compound; space group; system; functional; remark; result
diamond cubic Si; Fd-3m; As on Si's site next to S on Si's site, charge 0, spin 1/2, about Cs symmetry, nucleus: Si with 4 Si at 2.35 to 2.36 Å, 3.84 Å from the atom with the most spin, mean of 2 alike; HSE06; the cell is far too small for this state; "net spin on the atom (in its Voronoi cell) 0.009 electrons; net s spin on the atom (in its PAW sphere) 0.002 electrons; net p spin on the atom (in its PAW sphere) 0.001 electrons"
cubic gallium monoarsenide; -; (Te(As) + V(Ga)) complex, charge -1, spin 1/2, about Cs symmetry, nucleus: Ga with 4 As at 2.45 to 2.48 Å, 2.45 Å from the atom with the most spin, mean of 2 alike; HSE06; sensitive to the k-mesh; "net spin on the atom (in its Voronoi cell) 0.019 electrons; net s spin on the atom (in its PAW sphere) -0.002 electrons; net p spin on the atom (in its PAW sphere) 0.008 electrons; net d spin on the atom (in its PAW sphere) 0.008 electrons"
HfO2; Pca21; Mg on Hf's site next to N on O's site, charge +2, spin 1/2, on the O site with 3 Hf at a mean 2.10 Å, about C1 symmetry, nucleus: Hf with 7 O at 2.08 to 2.28 Å, 3.02 Å from the atom with the most spin; PBEsol on HSE06 geometries; the electron may be partly the host's own; net spin on the atom (in its Voronoi cell) 0.013 electrons
3C-carborundum; -; (B(C) + B(C)) complex, 3C polytype, charge +1, spin 1/2, about Cs symmetry, nucleus: C with 4 Si at 1.85 to 1.89 Å, 3.01 Å from the atom with the most spin; r2SCAN on HSE06 geometries; probably depends on the cell's size; net spin on the atom (in its Voronoi cell) 0.034 electrons
rutile SnO2; P42/mnm; Ir on Sn's site, charge +1, spin 1, about D2h symmetry, nucleus: Sn with 6 O at 2.05 to 2.09 Å, 3.21 Å from the atom with the most spin, mean of 2 alike; PBEsol on HSE06 geometries; -; net spin on the atom (in its Voronoi cell) -0.002 electrons
monoclinic zirconium(IV) oxide; -; (Sr(Zr) + Ta(Zr)) complex, charge -2, spin 1/2, about C1 symmetry, nucleus: Zr with 7 O at 2.06 to 2.27 Å, 3.42 Å from the atom with the most spin; PBEsol on HSE06 geometries; -; net spin on the atom (in its Voronoi cell) 0.019 electrons
zinc-blende gallium monophosphide; -; (Cd(Ga) + Mg(Ga)) complex, charge -1, spin 1/2, about Cs symmetry, nucleus: Cd with 4 P at 2.48 to 2.52 Å, part of the defect, 2.52 Å from the atom with the most spin; HSE06; -; "net spin on the atom (in its Voronoi cell) 0.043 electrons; net s spin on the atom (in its PAW sphere) -0.005 electrons; net p spin on the atom (in its PAW sphere) 0.023 electrons; net d spin on the atom (in its PAW sphere) 0.017 electrons; net f spin on the atom (in its PAW sphere) 0.001 electrons"
HfZrO4 (hafnium zirconate); Pc; (Ti(Hf) + Y(Hf)) complex, polar orthorhombic phase, Hf and Zr in alternate (001) planes, charge 0, spin 1/2, about C1 symmetry, nucleus: Y with 7 O at 2.14 to 2.55 Å, part of the defect, 4.67 Å from the atom with the most spin; DD-PBE0 on HSE06 geometries; a lower, rearranged state exists; net spin on the atom (in its Voronoi cell) 0.003 electrons
wurtzite GaN; P63mc; Ca on Ga's site next to Cd on Ga's site, charge +1, spin 3/2, about C1 symmetry, nucleus: Cd with 4 N at 2.12 to 2.17 Å, part of the defect, 4.01 Å from the atom with the most spin; DD-PBE0 on HSE06 geometries; "a state with opposed spins is lower; the ground state is unsure"; net spin on the atom (in its Voronoi cell) 0.063 electrons
bixbyite diindium trioxide; -; (Hf(In) + Mg(In)) complex, charge +1, spin 1/2, on the In site with 6 O at a mean 2.18 Å and the In site with 6 O at a mean 2.19 Å, about C1 symmetry, nucleus: Hf with 6 O at 2.04 to 2.18 Å, part of the defect, 4.98 Å from the atom with the most spin; HSE06; -; net spin on the atom (in its Voronoi cell) 0.000 electrons
hexagonal lanthanum sesquioxide; -; point defect Cr(La), charge +1, spin 1, about C3v symmetry, nucleus: Cr with 4 O at 1.77 to 1.82 Å, part of the defect and with the most spin; r2SCAN on HSE06 geometries; -; net spin on the atom (in its Voronoi cell) 1.842 electrons
anatase (titanium(IV) oxide); -; point defect Ni(Ti), charge -2, spin 1, about D2d symmetry, nucleus: Ni with 6 O at 2.01 to 2.09 Å, part of the defect and with the most spin; r2SCAN on HSE06 geometries; -; net spin on the atom (in its Voronoi cell) 1.667 electrons
zinc-blende indium monophosphide; F-43m; (Sn(In) + V(P)) complex, charge +1, spin 1/2, about Cs symmetry, nucleus: P with 4 In at 2.55 to 2.58 Å, 2.55 Å from the atom with the most spin, mean of 2 alike; PBEsol on HSE06 geometries; this charge is never the stable one; net spin on the atom (in its Voronoi cell) 0.047 electrons
alpha-quartz silicon(IV) oxide; P3_221; point defect Te(O), charge +1, spin 1/2, about C1 symmetry, nucleus: Te with 2 Si at 2.45 to 2.47 Å, part of the defect and with the most spin; HSE06; -; "net spin on the atom (in its Voronoi cell) 0.771 electrons; net s spin on the atom (in its PAW sphere) 0.011 electrons; net p spin on the atom (in its PAW sphere) 0.628 electrons; net d spin on the atom (in its PAW sphere) 0.002 electrons"
C; Fd-3m; Pt on C's site, charge +1, spin 1/2, about C3v symmetry, nucleus: C with 4 C at 1.52 to 1.54 Å, 3.65 Å from the atom with the most spin, mean of 3 alike; r2SCAN on HSE06 geometries; -; net spin on the atom (in its Voronoi cell) 0.009 electrons
zinc-blende SiGe; F-43m; Co on Si's site, an ordered alloy, charge -1, spin 1, about Cs symmetry, nucleus: Si with 4 Ge at 2.39 to 2.41 Å, 3.93 Å from the atom with the most spin, mean of 4 alike; PBEsol on HSE06 geometries; -; net spin on the atom (in its Voronoi cell) 0.028 electrons